Calculated properties

| Crystal | Space group | Case | Functional | Remark | Lowest stable defect charge state [e] |
|---|---|---|---|---|---|
| zincblende GaAs | F-43m | W_i | DD-RSH-CAM | a lower state may be missing; this method missed its lab check | 0.00 |